Simulation summary

Rb₂H₄ZnCdO₂I₆ [P1, #1]
functional: r2SCAN meta-GGA
remark: doubtful: it includes the strain energy of another functional's geometry
excess enthalpy over a mechanical mixture of Cc RbH₂CdOI₃ and Cc RbH₂ZnOI₃: -0.955 meV/atom